| crystal | symmetry | system | method | remark | result |
|---|---|---|---|---|---|
| PdCaF₆ | No. 148 | biaxial ε_∥ = -3%, (0001) plane | MACE-MPA-0 (machine-learned potential) | - | E_strain 2.625 meV/atom; mean in-plane stress σ_∥ (positive = tensile) -0.774 GPa |
| TaCuAl2 | I4/mmm | +3.38% shear strain between [100] and [001] | PET-OMat-S (machine-learned potential) | - | E_strain 2.842 meV/atom; tangential stress 1.785 GPa |
| ordered Mo₀.₇₅W₀.₂₅Se₂ | No. 44 | (010) biaxial strain, ε_∥ = +3.6%, ε_⊥ = 0 | PET-OMat-S+D3(BJ) (machine-learned potential) | - | E_strain 33.20 meV/atom; mean in-plane stress σ_∥ (positive = tensile) 6.977 GPa |
| TiMg₂GeO₆ | No. 146 | biaxial ε_∥ = -2.4%, (101̄0) plane | GGA-PBE | - | E_strain 11.74 meV/atom; mean in-plane stress σ_∥ (positive = tensile) -7.528 GPa |
| NiPt₂Co | No. 8 | uniaxially strained by -1% along [100] | PET-OMat-S (machine-learned potential) | - | E_strain 1.023 meV/atom; σ_uniaxial (tensile > 0) -2.473 GPa |
| tantalum phosphide | No. 109 | uniaxially strained by -1.5% along [100] | PET-OMAD-S (machine-learned potential) | - | E_strain 2.546 meV/atom; σ_uniaxial (tensile > 0) -3.533 GPa |
| ordered Ge₀.₂₅Si₀.₇₅C | No. 156 | biaxial ε_∥ = -1.5%, (0001) plane | GGA-PBEsol | - | E_strain 9.124 meV/atom; mean in-plane stress σ_∥ (positive = tensile) -9.100 GPa |
| Al₃Cu₃AgPt₅ | No. 10 | biaxial ε_∥ = -3%, (100) plane | EAM (force field) | doubtful: it relaxed to a cell whose proportions differ from the given one's by over 8% | E_strain 18.37 meV/atom; mean in-plane stress σ_∥ (positive = tensile) -6.856 GPa |
| V₂HfH₄ | No. 88 | biaxial ε_∥ = -2%, (100) plane | MACE-MPA-0 (machine-learned potential) | - | E_strain 5.655 meV/atom; mean in-plane stress σ_∥ (positive = tensile) -5.664 GPa |
| Mg3ZnO4 | Cmmm | -1.6% uniaxial strain along [010] | GGA-PBEsol | - | E_strain 1.841 meV/atom; σ_uniaxial (tensile > 0) -3.933 GPa |
| W2Se3S | - | sheet, +1% uniaxial strain along a shortest lattice vector | PET-OMat-S (machine-learned potential) | - | E_strain 1.034 meV/atom; in-plane uniaxial stress (+ tensile, − compressive) 1.057 N/m |
| L12 In₃Sc | - | biaxial ε_∥ = +2%, (001) plane | PET-MAD-S 1.6 (machine-learned potential) | - | E_strain 4.498 meV/atom; mean in-plane stress σ_∥ (positive = tensile) 1.602 GPa |
| ordered Ta₀.₂Nb₀.₈P | No. 187 | biaxial ε_∥ = -2%, (0001) plane | GGA-PBE | - | E_strain 12.48 meV/atom; mean in-plane stress σ_∥ (positive = tensile) -6.132 GPa |
| ordered Mg₀.₂₅Zn₀.₇₅O | No. 121 | biaxial ε_∥ = -1.5%, (100) plane | PET-OMat-S (machine-learned potential) | - | E_strain 1.892 meV/atom; mean in-plane stress σ_∥ (positive = tensile) -1.685 GPa |
| AgTi₂ | No. 139 | uniaxially strained by -1.5% along [110] | EAM (force field) | - | E_strain 0.469 meV/atom; σ_uniaxial (tensile > 0) -0.492 GPa |
| lanthanum yttrium oxide | No. 164 | biaxial ε_∥ = +3%, (0001) plane | PET-OMat-S (machine-learned potential) | - | E_strain 18.19 meV/atom; mean in-plane stress σ_∥ (positive = tensile) 6.165 GPa |